HSE06 gives a Re_Zn center in B4 zinc oxide (charge +3, spin 1, about C3v symmetry, nucleus: Re with 5 O at 1.86 to 2.10 Å, part of the defect and with the most spin) (remark: transition-metal guests' couplings missed their lab check; the orbital term is left out, and may be large) an anisotropic ¹⁸⁷Re hyperfine constant b (A∥ = a + 2b) of 115 MHz.